With RPBE, we obtain for the (001) surface of Co7Ge2 [Cmcm] (remark: on (001), O next to Ge, H to Co) a dissociative adsorption barrier of gas-phase H2O (RPBE) of 1.55 eV, a RPBE energy of the H2O dissociation transition state relative to the gas-phase molecule and clean surface of 1.55 eV and a RPBE dissociative adsorption energy of H2O (adjacent fragments) of 0.98 eV.
Calculations on the (100) surface of Hf12Re5Os4Au5 [Cmmm] with RPBE (remark: on (100), next to Au) yield a dissociative adsorption barrier of gas-phase H2O (RPBE) of 1.43 eV, a RPBE energy of the H2O dissociation transition state relative to the gas-phase molecule and clean surface of 1.43 eV and a RPBE dissociative adsorption energy of H2O (adjacent fragments) of 1.05 eV.
With RPBE, we obtain for Au4Nb7Pd4Pt12(0 0 1) surface [#8] (remark: on the Pd2Au side of (001), O next to Pd, H to Au and Pd) a dissociative adsorption barrier of gas-phase H2O (RPBE) of 1.49 eV and a RPBE energy of the H2O dissociation transition state relative to the gas-phase molecule and clean surface of 1.49 eV.
With RPBE, we obtain for the (001) surface of V5S8 [C2/m] (remark: on the first side of (001), O next to V, H to S) a dissociative adsorption barrier of gas-phase H2O (RPBE) of 0.68 eV, a RPBE energy of the H2O dissociation transition state relative to the gas-phase molecule and clean surface of 0.68 eV and a RPBE dissociative adsorption energy of H2O (adjacent fragments) of 0.33 eV.
With RPBE, we obtain for CoNiPt2(1 0 2) surface [#123] (remark: on (102), O next to Co, H to Pt) a dissociative adsorption barrier of gas-phase H2O (RPBE) of 0.80 eV, an activation barrier Ea for H2O(ads) dissociation calculated with the RPBE functional of 0.95 eV and a RPBE energy of the H2O dissociation transition state relative to the gas-phase molecule and clean surface of 0.80 eV.
Calculations on the (0001) surface of Bi4SeS2 [R-3m] with RPBE (remark: on the S side of (0001), O next to Bi, H to S) yield a dissociative adsorption barrier of gas-phase H2O (RPBE) of 1.14 eV, a RPBE energy of the H2O dissociation transition state relative to the gas-phase molecule and clean surface of 1.14 eV and a RPBE dissociative adsorption energy of H2O (adjacent fragments) of 0.95 eV.
With RPBE, we obtain for Ge8Mn9Pd10(10-11) surface [#160] (remark: on the Pd3Ge side of (10−11), O next to Mn, H to Pd) a dissociative adsorption barrier of gas-phase H2O (RPBE) of 0.63 eV, an activation barrier Ea for H2O(ads) dissociation calculated with the RPBE functional of 0.97 eV and a RPBE energy of the H2O dissociation transition state relative to the gas-phase molecule and clean surface of 0.63 eV.
Calculations on BiCdMg6(0001) surface [#187] with RPBE (remark: on (0001), nearest to Bi and Mg) yield a dissociative adsorption barrier of gas-phase H2O (RPBE) of 0.36 eV, an activation barrier Ea for H2O(ads) dissociation calculated with the RPBE functional of 0.61 eV, a RPBE energy of the H2O dissociation transition state relative to the gas-phase molecule and clean surface of 0.36 eV and a RPBE dissociative adsorption energy of H2O (adjacent fragments) of -0.55 eV.
Calculations on Cr8Se13(1 0 0) surface [#12] with RPBE (remark: on (100), next to Se) yield a dissociative adsorption barrier of gas-phase H2O (RPBE) of 1.61 eV and a RPBE energy of the H2O dissociation transition state relative to the gas-phase molecule and clean surface of 1.61 eV.
With RPBE, we obtain for CdHg5Nb3Ta18Ti3(0 0 1) surface [#35] (remark: on the Hg2Cd side of (001), O next to Cd, H to Hg and Nb) a dissociative adsorption barrier of gas-phase H2O (RPBE) of 1.34 eV and a RPBE energy of the H2O dissociation transition state relative to the gas-phase molecule and clean surface of 1.34 eV.
With RPBE, we obtain for Cd2Pd5Th(0 0 1) surface [#139] (remark: on the first side of (001), O next to Cd, H to Pd) a dissociative adsorption barrier of gas-phase H2O (RPBE) of 0.97 eV, an activation barrier Ea for H2O(ads) dissociation calculated with the RPBE functional of 1.16 eV, a RPBE energy of the H2O dissociation transition state relative to the gas-phase molecule and clean surface of 0.97 eV and a RPBE dissociative adsorption energy of H2O (adjacent fragments) of 0.33 eV.
With RPBE, we obtain for the (001) surface of Sc2NiAs [Pmmn] (remark: on the first side of (001), O next to Sc, H to As and Sc) a dissociative adsorption barrier of gas-phase H2O (RPBE) of 0.47 eV, an activation barrier Ea for H2O(ads) dissociation calculated with the RPBE functional of 0.86 eV, a RPBE energy of the H2O dissociation transition state relative to the gas-phase molecule and clean surface of 0.47 eV and a RPBE dissociative adsorption energy of H2O (adjacent fragments) of 0.24 eV.
Calculations on Ag6Au17Ni(0001) surface [#189] with RPBE (remark: on the NiAg3Au8 side of (0001), O next to Ni, H to Au) yield a dissociative adsorption barrier of gas-phase H2O (RPBE) of 1.25 eV, an activation barrier Ea for H2O(ads) dissociation calculated with the RPBE functional of 1.36 eV, a RPBE energy of the H2O dissociation transition state relative to the gas-phase molecule and clean surface of 1.25 eV and a RPBE dissociative adsorption energy of H2O (adjacent fragments) of 1.03 eV.
Calculations on Ni3Si2(1 0 0) surface [#63] with RPBE (remark: on (100), next to Ni) yield a dissociative adsorption barrier of gas-phase H2O (RPBE) of 0.84 eV, an activation barrier Ea for H2O(ads) dissociation calculated with the RPBE functional of 1.04 eV, a RPBE energy of the H2O dissociation transition state relative to the gas-phase molecule and clean surface of 0.84 eV and a RPBE dissociative adsorption energy of H2O (adjacent fragments) of 0.08 eV.